Computed values

trigonal Pb3Ge2Sn (space group P3m1) by GGA-PBEsol -> calculated E_gap 0.00 eV
tetragonal ZrTiPt (space group P4/nmm) by HSE -> heat of formation -0.78 eV atom⁻¹
Mo2RuNi (space group Cmmm) by MACE-MPA-0 (machine-learned potential) -> heat of formation 0.04 eV atom⁻¹
CsKH2O2 (space group P1) by LDA (remark: doubtful: it relaxed to a cell whose proportions differ from the given one's by over 8%) -> cell volume per atom 14.2 Å³ per atom
triclinic Nb2MoO8 (space group P1), biaxially strained by +0.8% in the (001) plane by MN12-SX -> calculated E_gap 3.69 eV
TiW2 (space group Fd-3m) by GGA-PBEsol -> cell volume per atom 16.9 Å³ per atom
tetragonal Pt5GaP (space group P4/mmm) by rev-vdW-DF2 -> average DOS within approximately ±0.2 eV of the Fermi level 0.170 states/eV per atom
Sc2FeCuCo4C2 (space group I4/mmm), at 8 GPa by vdW-DF3-opt1 -> cell volume per atom 10.6 Å³ per atom
triclinic Na2BeGeSeS3 (space group P1) by PET-MAD-S 1.6 (machine-learned potential) -> heat of formation -1.03 eV atom⁻¹
trigonal Ga3BN3P (space group P3m1) by GGA-PBEsol -> cell volume per atom 11.5 Å³ per atom
monoclinic HgZn4SeTe4 (space group Cm), biaxially strained by +1.5% in the (001) plane by Stillinger-Weber (force field) -> strain-induced change in total energy 2.926 meV atom⁻¹, mean in-plane stress σ∥ (positive = tensile) 1.112 GPa
hexagonal Ca2Cu2PAs (space group P-6m2), -0.8% axial strain in the [1-100] direction by MACE-MPA-0 (machine-learned potential) -> frequency of the lowest Γ-point optical mode (negative values denote imaginary frequencies) 83.03 1/cm